MACE-MPA-0 (machine-learned potential) run on Y3NiIn2Ga3 (P-62m, No. 189) finished: E_form = -0.53 eV atom⁻¹
hybrid DFT (HSE06) run on Ga4AlP4As (I-4m2), neutral Ga interstitial, 50-atom cell, from the pure elements (remark: doubtful: it includes the strain energy of another functional's geometry) finished: formation energy = 4.07 eV
hybrid DFT (HSE06) run on BaMgBiF(1 0 0) surface (P4/nmm, No. 129), 11.6 Å thick layer finished: valence band maximum below the vacuum level = 3.54 eV
PET-OMat-S (machine-learned potential) run on ZrNi2Ge3(0 0 1) surface (I4/mmm, No. 139), 11.9 Å thick layer finished: surface energy = 1.01 J m-2
DFT (r2SCAN) run on D024 TiPt3 (P6_3/mmc, No. 194), In at the Ti position (In_Ti) (site 1 of 2), substituted fraction x = 1/8 finished: a = 5.563 Å, c-axis length = 9.084 Å, ⟨d⟩ from the doped site to its 12 NNs = 2.817 Å, per-atom volume change ΔV/V_0 = 0.933 %
DFT (r2SCAN) run on Ca2Ag4Zn3Al (C222, No. 21), Li at the Zn position (Li_Zn) (8-fold site), substituted fraction x = 1/9 (remark: doubtful) finished: electronic DOS in a window of about ±0.4 eV centered on the Fermi energy = 0.401 states/eV per atom
DFT (r2SCAN) run on Fe3Ga2, (10-11) film, about 8 Å thick, with Cu for the outermost Fe finished: electronic DOS in a window of about ±0.2 eV centered on the Fermi energy = 0.535 states/eV per atom, spin polarization around the Fermi energy = -29.89 %, maximum site-projected spin moment = 2.593 μ_B
hybrid DFT (HSE06) run on ScPt6Zn (P4/mmm, No. 123) finished: electronic DOS in a window of about ±0.4 eV centered on the Fermi energy = 0.551 states/eV per atom
r2SCAN+SOC run on Ba2Cu4SnGe3 (P-4m2, No. 115), neutral missing Ge atom (v_Ge) (4-fold site), simulation box of 30 atoms finished: electronic DOS in a window of about ±0.4 eV centered on the Fermi energy = 0.495 states/eV per atom
MEAM (force field) run on AgCu9 (P4/mmm) finished: V/N = 12.3 Å³ per atom
DFT (r2SCAN) run on Mg3ScRu2Ir2Zn4 (Cm, No. 8) finished: E_form = -0.31 eV atom⁻¹
DFT (r2SCAN) run on Ca2Ir2In, (100) film, about 10 Å thick (on the ordered crystal's own axes), with Ba for the outermost Ca finished: vacuum work function = 1.98 eV